Calculated properties

Crystal; Space group; Method; Remark; Result
Sr4TeSe3; Pmmm; GGA-PBEsol; -; "orientationally averaged effective hole mass (harmonic average) 0.389 m_e; Voigt–Reuss–Hill shear modulus 26.95 GPa; E_VRH 66.71 GPa; Poisson's ratio (Voigt–Reuss–Hill average) 0.238; polycrystalline longitudinal sound velocity 4.067 km s⁻¹"
Cd2MgTe4Zn; Pmm2; WC; -; "orientationally averaged effective hole mass (harmonic average) 0.242 m_e; enthalpy of mixing ΔH_mix from the Pmm2 end members Cd3ZnTe4 and Mg3ZnTe4 -1.136 meV atom⁻¹"
Al2SSe2; Cc; optB88-vdW; -; orientationally averaged effective hole mass (harmonic average) 1.590 m_e
BeHgS2; I-42d; r²SCAN; -; "orientationally averaged effective hole mass (harmonic average) 0.545 m_e; ΔE (vs. P-4m2 phase) -56.28 meV atom⁻¹"
Be2CdHgTe4; P3m1; GGA-PBEsol; -; "orientationally averaged effective hole mass (harmonic average) 0.184 m_e; Voigt–Reuss–Hill shear modulus 19.86 GPa; E_VRH 52.25 GPa; elastic stiffness constant C11 69.34 GPa; elastic stiffness constant C12 30.64 GPa"
Nb2O6Pb; C2/m; AM05; -; orientationally averaged effective hole mass (harmonic average) 0.723 m_e
Ag2BaS2Se2Si; Fmm2; r²SCAN; -; "orientationally averaged effective hole mass (harmonic average) 0.489 m_e; largest normal-mode wavenumber at the simulation cell's Brillouin-zone center 515.9 cm⁻¹"
GaKMg2S4; I-42m; r²SCAN; doubtful; orientationally averaged effective hole mass (harmonic average) 1.711 m_e
AsMgPSn; I212121; r²SCAN; -; orientationally averaged effective hole mass (harmonic average) 0.269 m_e
Ba3As5PN8O6; P1; r²SCAN; -; "orientationally averaged effective hole mass (harmonic average) 1.984 m_e; largest normal-mode wavenumber at the simulation cell's Brillouin-zone center 1089 cm⁻¹; enthalpy of mixing ΔH_mix from the P-3 end members Ba3P6N8O6 and Ba3As6N8O6 0.488 meV atom⁻¹"
Ge2PtS6; C2/m; rVV10; -; "orientationally averaged effective hole mass (harmonic average) 0.504 m_e; Voigt–Reuss–Hill shear modulus 26.55 GPa; E_VRH 66.22 GPa; Poisson's ratio (Voigt–Reuss–Hill average) 0.247"
I4InKRb2; P2/m; r²SCAN; doubtful; orientationally averaged effective hole mass (harmonic average) 1.598 m_e
InAl4As4Sb; I-4m2; GGA-PBEsol; -; "orientationally averaged effective hole mass (harmonic average) 0.175 m_e; Voigt–Reuss–Hill shear modulus 33.87 GPa; E_VRH 86.47 GPa; elastic stiffness constant C11 117.2 GPa; elastic stiffness constant C12 28.02 GPa"
Ge2HfO8Si; I-4m2; GGA-PBEsol; -; "orientationally averaged effective hole mass (harmonic average) 2.361 m_e; Voigt–Reuss–Hill shear modulus 73.56 GPa; E_VRH 196.0 GPa; elastic stiffness constant C11 327.5 GPa; elastic stiffness constant C12 63.99 GPa"
GaBNAs; P-6m2; MS-PBEl; doubtful: the gap is so narrow that the bands may be inverted; orientationally averaged effective hole mass (harmonic average) 0.183 m_e
Ga2Na2SSe3; C2; AM05; -; orientationally averaged effective hole mass (harmonic average) 0.533 m_e